Calculated properties

In₄N₂PAs (P3m1), neutral In vacancy (next to 3 N), 32-atom supercell by r²SCAN+D4 => density of states within about 0.4 eV of the Fermi level 0.297 states/eV per atom
Ga₆Al₂AsSb₇ (P3m1), neutral Al vacancy (site 2 of 2), 48-atom supercell by r²SCAN+D3(BJ)-ATM (remark: doubtful) => net spin moment of the cell 0.407 μB, largest spin moment on one atom 0.061 μB
Pd₅SnSe₂ (I4/mmm) by rVV10 => lowest optical phonon at the zone centre (negative if imaginary) 60.07 cm⁻¹
CdSnO3 (Pnma) by DFT (r2SCAN) => lattice constant a 5.616 Å, lattice constant b 7.921 Å, lattice constant c 5.491 Å, density 7.591 g/cm³, mean distance to the nearest neighbour 2.106 Å, mean distance from Sn to its 6 nearest neighbours 2.073 Å; vs measured: a = 7.8 Å (perovskite, monoclinic pseudocubic cell, 8 formula units, on the paper's own axes), density 7.615 g/cm³ (perovskite type, X-ray cell volume)
Ba₂MgAu₄Ge₃ (C222) by SG4 => density of states within about 0.4 eV of the Fermi level 0.449 states/eV per atom
Fe₆GeSi (P4/mmm) by DFT (r2SCAN) => density of states within about 0.4 eV of the Fermi level 0.471 states/eV per atom, spin polarisation near the Fermi level -6.69 %, largest spin moment on one atom 2.717 μB
MgRh₂Al (110) surface (P4/mmm), thickness t = 8.5 Å by WC (remark: doubtful: it includes the strain energy of another functional's geometry) => surface energy 2.17 J/m2
KP2BiS6 (P21), neutral Bi vacancy, 40-atom cell, from the pure elements by DFT (PBEsol) => defect formation energy 3.77 eV
Al₆C₃N₂ (R3̄m), substitutional Br impurity at the C site (4-fold site), 1/9 substitution by DFT (r2SCAN) => calculated widest gap near the Fermi level 0.637 eV, calculated gap between filled and empty levels 0.000 eV
V2MoB6 (P6/mmm) by hybrid DFT (HSE06) => density of states within about 0.4 eV of the Fermi level 0.284 states/eV per atom
Cs₂UI₄Br₂ (I4/mmm) by PBEsol+U => net moment 0.22 μB/atom
ZrAuCu (P6̄m2) by HSE12s => density of states within about 0.4 eV of the Fermi level 0.531 states/eV per atom